{"compound": "amorphous Ga-Zn oxide (Ga:Zn = 1:2)", "system": "O atom (bonded to 1 Ga and 2 Zn; 3.42 Å from the defect) at an O vacancy holding one H (charge -1; as H on metal; the missing O was bonded to 3 Ga; nearest metals Ga at 1.5 Å, Ga at 1.9 Å, Ga at 2.0 Å, Zn at 2.5 Å and Zn at 3.4 Å)", "method": "r2SCAN meta-GGA", "remark": "such values missed their lab check; a learned potential made the glass; it may ionize in a larger cell; metals trap two of the electrons, and in HSE06 such forms are almost never as stable as charge +1", "¹⁷O NMR quadrupolar coupling parameter C_Q [MHz]": 5.31, "EFG tensor asymmetry": 0.79}